Simulation summary

hafnium dioxide (HfO2) (Pca2_1), C(O) center, on the O site with 3 Hf neighbours at a mean 2.10 Å, net spin 0 μB at charge 0 and 1 μB at charge -1, in a metastable form at charge -1; DD-r2SCAN; offset ΔQ of the potential energy curve minima for charge states 0 and -1 5.81 amu^½ Å; largest atomic displacement between the 0 and -1 charge states 0.64 Å